Crystal  Symmetry  Case  Method  Remark  Result
RbYbO2  R-3m  (10-11) surface, ending in half a plane of Rb over O, from the bulk band edges  r²SCAN  -  ionization potential (IP) 1.9 eV
Ca2Al2O5  Ima2  Ca vacancy, in the growth that favours it most  r²SCAN with HSE06 band edges  further charges may be stable  E_form (EF at midgap) 0.36 eV
LuAsO4  I41/amd  (100) surface, ending in O over LuAsO2, from the bulk band edges  HSE  -  E_vac − E_CBM 3.2 eV
ZnPtEr  Pnma  (100) surface plane, outermost layer Er, subsurface Zn  r²SCAN  -  workfunction 3.0 eV
monoclinic ZrO₂  P2₁/c  complex formed by a calcium dopant on a zirconium site and a niobium dopant on a zirconium site  PBE0  the host may rearrange around Ca_Zr–Nb_Zr(+1)  transition level ε(-1/+1) measured from the VBM 1.46 eV
Ti2C  Fd-3m  C and Ti on each other's sites, charge: 0  r²SCAN  ends as another defect, in which an exchanged atom lies far from the site that it was given  close anti-site pair energy 11.06 eV
BeAg₂SiSe₄  I-4  interstitial hydrogen  r²SCAN with HSE06 band edges  -  ZPL energy for electron capture by the 0 charge state 1.65 eV; relaxation energy E_rel (electron capture, initial charge 0) 0.52 eV; ⟨ħω⟩ (e⁻ capture, initial q = 0) 92 meV; classical electron capture barrier for charge state 0 0.60 eV; emission peak energy for radiative electron capture in charge state 0 1.12 eV; emission FWHM at 300 K for electron capture in charge state 0 0.53 eV
PaCoAgO₄  Imma  Va_Ag migration, ion charge: 1, path: the easiest that leads in all three directions  r²SCAN+U on a learned potential's paths  -  energy barrier for 3D migration 0.52 eV